Compound & Symmetry & Method & Result \\
\hline
CsMnInBr4 & P21/m & r2SCAN+U+rVV10 & mean Bader basin volume (Cs) 39.3 Å³; mean Bader basin volume (Mn) 14.3 Å³; mean Bader basin volume (In) 31.1 Å³; mean Bader basin volume (Br) 39.5 Å³ \\
SrInAsO & P63mc & r²SCAN & mean Bader basin volume (Sr) 19.3 Å³; mean Bader basin volume (In) 20.7 Å³; mean Bader basin volume (As) 33.6 Å³; mean Bader basin volume (O) 19.2 Å³ \\
CuCrRuO$_6$ & Cc, No. 9 & r2SCAN+U & mean Bader basin volume (Cu) 9.2 Å³; mean Bader basin volume (Cr) 6.7 Å³; mean Bader basin volume (Ru) 9.4 Å³; mean Bader basin volume (O) 11.3 Å³ \\
Hf$_5$MoFe$_4$ & P4/mmm, No. 123 & r²SCAN & mean Bader basin volume (Hf) 14.2 Å³; mean Bader basin volume (Mo) 20.8 Å³; mean Bader basin volume (Fe) 17.2 Å³ \\